Formula & Space group & Case & Functional & Result & measured \\
\hline
gamma-CuBr & F-43m & +2% uniaxial strain along [111], other dimensions held & PBE+D3(BJ) & frequency of the lowest Γ-point optical mode (negative values denote imaginary frequencies) 140.0 1/cm & - \\
V4C & Pm-3m, no. 221 & - & PET-MAD-S 1.6 (machine-learned potential) & frequency of the lowest Γ-point optical mode (negative values denote imaginary frequencies) 188.6 1/cm & - \\
corundum-type indium(III) oxide & R-3c, no. 167 & +1% biaxial strain in the (0001) plane & GGA-PBE & frequency of the lowest Γ-point optical mode (negative values denote imaginary frequencies) 116.1 1/cm & - \\
TiSiO4 (titanium orthosilicate) & Cmmm, no. 65 & -0.75% biaxial strain in the (010) plane & PET-OMat-S (machine-learned potential) & frequency of the lowest Γ-point optical mode (negative values denote imaginary frequencies) 129.2 1/cm & - \\
fct iron platinum & - & - & r²SCAN & frequency of the lowest Γ-point optical mode (negative values denote imaginary frequencies) 162.5 1/cm & - \\
SnTiSr2O6 & P4/mmm, no. 123 & - & GGA-PBE & frequency of the lowest Γ-point optical mode (negative values denote imaginary frequencies) -229.7 1/cm; ε∞ (isotropic average) 5.006 & - \\
Ni2PdPt & C2/m, no. 12 & - & EAM (force field) & frequency of the lowest Γ-point optical mode (negative values denote imaginary frequencies) 103.5 1/cm & - \\
GaB4N5 & R3m & - & PET-MAD-S 1.6 (machine-learned potential) & frequency of the lowest Γ-point optical mode (negative values denote imaginary frequencies) 147.8 1/cm & - \\
Os2ZrMgC4 & P4mm, no. 99 & - & PET-OMAD-S (machine-learned potential) & frequency of the lowest Γ-point optical mode (negative values denote imaginary frequencies) 75.41 1/cm & - \\
GeSb2Se4 & I-4m2, no. 119 & - & SevenNet-l3i5 (machine-learned potential) & frequency of the lowest Γ-point optical mode (negative values denote imaginary frequencies) -111.4 1/cm & - \\
ordered Ge0.5Si0.5O2 & Cmmm, no. 65 & - & r²SCAN & frequency of the lowest Γ-point optical mode (negative values denote imaginary frequencies) 194.7 1/cm & - \\
rutile (titanium dioxide) & - & -2.4% uniaxial strain along [001], other dimensions held & GGA-PBE & frequency of the lowest Γ-point optical mode (negative values denote imaginary frequencies) 94.95 1/cm; ε∞ (isotropic average) 7.773; long-wavelength refractive index n∞ averaged over polarisation directions 2.788 & unstrained TiO2 (rutile, P42/mnm): electronic permittivity 7.37 (weighted mean over directions), refractive index 2.7 (in air) \\
ReSSe & R3m & - & LDA & frequency of the lowest Γ-point optical mode (negative values denote imaginary frequencies) 151.6 1/cm & - \\
AlGa2InAs4 & P-4m2, no. 115 & - & GFN1-xTB (tight binding) & frequency of the lowest Γ-point optical mode (negative values denote imaginary frequencies) 31.51 1/cm & - \\
ordered In0.5Ga0.5Se & P63mc, no. 186 & - & PBE+D3(BJ) & frequency of the lowest Γ-point optical mode (negative values denote imaginary frequencies) 18.90 1/cm & - \\
alpha-tin monoxide & P4/nmm, no. 129 & -1.2% biaxial strain in the (001) plane & rev-vdW-DF2 & frequency of the lowest Γ-point optical mode (negative values denote imaginary frequencies) 113.2 1/cm & - \\
Sn2SrPbO6 & Fm-3m, no. 225 & - & PW91 & frequency of the lowest Γ-point optical mode (negative values denote imaginary frequencies) -184.8 1/cm & - \\
CuMgO2 & P3m1, no. 156 & - & MACE-MPA-0 (machine-learned potential) & frequency of the lowest Γ-point optical mode (negative values denote imaginary frequencies) 55.08 1/cm & - \\
ScBCO & - & 2D form, on the lattice of InBCO & PET-OMat-S (machine-learned potential) & frequency of the lowest Γ-point optical mode (negative values denote imaginary frequencies) -284.1 1/cm & - \\
hcp Ag & P63/mmc & - & LDA & frequency of the lowest Γ-point optical mode (negative values denote imaginary frequencies) 74.37 1/cm & - \\
hexagonal lithium phosphide & - & +1% biaxial strain in the (11-20) plane, other dimensions held & GGA-PBE & frequency of the lowest Γ-point optical mode (negative values denote imaginary frequencies) 124.4 1/cm & - \\
CuMgP & Pnma, no. 62 & +2% biaxial strain in the (100) plane & LDA & frequency of the lowest Γ-point optical mode (negative values denote imaginary frequencies) 77.10 1/cm & - \\
CoMnSe & F-43m, no. 216 & - & SevenNet-l3i5 (machine-learned potential) & frequency of the lowest Γ-point optical mode (negative values denote imaginary frequencies) 115.6 1/cm & - \\
Ruddlesden-Popper ZrBa2S4 & - & -0.5% biaxial strain in the (001) plane & PET-OMAD-S (machine-learned potential) & frequency of the lowest Γ-point optical mode (negative values denote imaginary frequencies) 54.30 1/cm & - \\
Sc2Ga2YN5 & I-4m2 & - & SevenNet-l3i5 (machine-learned potential) & frequency of the lowest Γ-point optical mode (negative values denote imaginary frequencies) 88.29 1/cm & - \\
MgZnGa4O8 & F-43m & - & GGA-PBE & frequency of the lowest Γ-point optical mode (negative values denote imaginary frequencies) 127.1 1/cm; ε∞ (isotropic average) 3.975; long-wavelength refractive index n∞ averaged over polarisation directions 1.994; Δn (ne − no) 0.000 & Zn0.5Mg0.5Ga2O4 (alloy, spinel, Fd-3m): refractive index 1.935 (single crystal, at 800 nm, ellipsometry) \\
ordered Sn0.5Ge0.5O2 & Cmmm, no. 65 & +0.75% uniaxial strain along [010] & rigid-ion Morse (force field) & frequency of the lowest Γ-point optical mode (negative values denote imaginary frequencies) 162.2 1/cm & - \\
C & Fd-3m & -0.5% biaxial strain in the (111) plane & AIREBO (force field) & frequency of the lowest Γ-point optical mode (negative values denote imaginary frequencies) 1654 1/cm & - \\
tetragonal lanthanum dicarbide & I4/mmm, no. 139 & - & PET-OMat-S (machine-learned potential) & frequency of the lowest Γ-point optical mode (negative values denote imaginary frequencies) 262.2 1/cm & - \\
SiC (silicon carbide) & Pmma, no. 51 & - & GGA-PBEsol & frequency of the lowest Γ-point optical mode (negative values denote imaginary frequencies) 276.8 1/cm & - \\
CdAuPr & P63/mmc, no. 194 & - & PET-OMat-S (machine-learned potential) & frequency of the lowest Γ-point optical mode (negative values denote imaginary frequencies) 34.26 1/cm & - \\
hexagonal diamond silicon & - & +3% biaxial strain in the (0001) plane & LDA & frequency of the lowest Γ-point optical mode (negative values denote imaginary frequencies) 93.40 1/cm & - \\